Calculated properties

Within ωB97M-V//ωB97X-D3(BJ), the Co(NO)(N2)⁻ + CO channel of dissociative attachment to Co(CO)(NO)(N2) in the gas phase (remark: not checked against measurements; spin-contaminated) is found to have a thermodynamic energy threshold E_thr at 0 K of 0.15 eV. the homogeneous gas-phase silylation step AlH(CH3)2 + Si2Cl6 → Al(SiCl3)(CH3)2 + SiHCl3 was studied in CCSD(T)//ωB97X-D3(BJ) (remark: not checked against measurements), where its ΔH_rxn at 298 K equals -19.0 kJ/mol.